Simulation summary

- (110) Hg1 Sb2 surface (I4$_1$/amd), thickness t = 4.1 Å: PBEsol electron affinity 3.70 eV
- Se1 Sn1, Ga$_\text{Sn}$ defect in a sheet, 1/18 substitution: r2SCAN electron affinity 4.02 eV
- (010) α-La$_2$WO$_6$ surface, thickness t = 8.8 Å: HSE06 electron affinity 2.69 eV
- SrCuMnSe3 (Cmcm), (110) surface, 7.5 Å film: HSE06 (remark: doubtful) electron affinity 4.47 eV
- P (P$\bar{3}$m1), 2D sheet, 2L: LDA electron affinity 4.88 eV
- (010) ordered PbS$_{0.25}$Se$_{0.75}$ surface (C2/m), thickness t = 8.6 Å: SCAN electron affinity 3.43 eV
- PtSSe (Cm), sheet, 2 layers: HISS (remark: doubtful: this k-mesh is coarse for a metal) electron affinity 4.65 eV
- (010) Al1 In2 P3 surface (Cm), thickness t = 12.2 Å: PBEsol electron affinity 4.29 eV
- Ca2PbBr6 (P-31m), (10-10) surface, 12.6 Å film: PBEsol electron affinity 2.77 eV
- (100) Ag1 Ga1 S2 surface (Pmn2$_1$), thickness t = 3.9 Å: MGGAC electron affinity 3.32 eV
- HgZn4S3Se2 (Imm2), (100) surface, 7.9 Å film: HSE06 electron affinity 3.84 eV
- Al2PAs (Pmn21), (100) surface, 7.9 Å film: HSE06 electron affinity 3.64 eV